DFT results

compound, space group, case, method, remark, result
HfNiRu5Zn, Amm2, -, PBEsol, -, longitudinal acoustic velocity (polycrystalline average) 5.317 km s⁻¹; polycrystalline shear wave velocity 2.498 km s⁻¹; Debye temperature Θ_D from the average sound velocity 348.7 K
MnAlSi, No. 107, "bismuth-on-silicon substitution, 1/16 substitution", r²SCAN, -, total spin magnetic moment of the cell 1 μB; maximum local spin moment 0.315 μB
ZrSSe, No. 31, -, LDA, -, electron effective mass m* 0.61 m_e
(100) TaWN surface, No. 129, 6.1 Å thin film, r²SCAN+SOC, -, work function Φ 3.86 eV
Zn6Se4TeS, No. 21, -, PET-MAD-S 1.6 (machine-learned potential), -, "G_Hill 29.55 GPa; E_Hill 76.08 GPa; ω_max(Γ) of the simulation cell 287.3 cm^-1; E_mix (ref. Zn3Se2Te and Zn3Se2S, both I-4m2) 4.462 meV per atom; Poisson's ratio from the Hill-averaged bulk and shear moduli 0.287; longitudinal acoustic velocity (polycrystalline average) 4.363 km s⁻¹"
YNp3H8, No. 221, -, r²SCAN+SOC, -, total magnetic moment per atom 0.94 Bohr magnetons per atom
Mg3Zr2, No. 166, "hafnium-on-zirconium substitution, 1/14 substitution", r²SCAN+D3(BJ), -, average DOS within approximately ±0.4 eV of the Fermi level 0.692 states/eV per atom
(010) ordered CdS0.6Se0.4 surface, No. 8, 4.2 Å thin film, r²SCAN, -, electron affinity 3.71 eV
Mg6LaSc, P4/mmm, "W substituting for Sc, 1 in 4", r²SCAN, -, "unit-cell edge length a 5.132 angstrom; c-axis length 7.313 angstrom; ⟨d_NN⟩ (dopant site, 8-fold coordination) 2.895 angstrom; ΔV/V (per-atom volumes) -1.908 %"
Ca4Cu, No. 221, "neutral calcium vacancy defect (12-fold site), 40-site supercell", HSE06, -, average DOS within approximately ±0.4 eV of the Fermi level 0.779 states/eV per atom
(010) CsPdBr3 surface, No. 12, 21.4 Å thin film, HSE06, -, "calculated direct gap E_g,dir 2.759 eV"
ordered Sn0.25Ge0.75, No. 166, -, r²SCAN, -, average DOS within approximately ±0.4 eV of the Fermi level 0.054 states/eV per atom
LaIrAl6, No. 123, "yttrium-on-lanthanum substitution, 1/4 substitution", mBEEF, doubtful: it includes the strain energy of another functional's geometry, substitution energy E_sub 0.47 eV
TiVO4, No. 19, -, HSE12s, doubtful: it includes the strain energy of another functional's geometry, "E_mix (ref. TiO2 and VO2, both Pbca) 8.566 meV per atom"
Cd2HgS2Te, No. 119, -, PBEsol, -, calculated ε(lowest unoccupied) − ε(highest occupied) 0.097 eV
(10-11) Ta2Nb5 surface, No. 166, 7.9 Å thin film, vdW-DF-C09, -, work function Φ 3.48 eV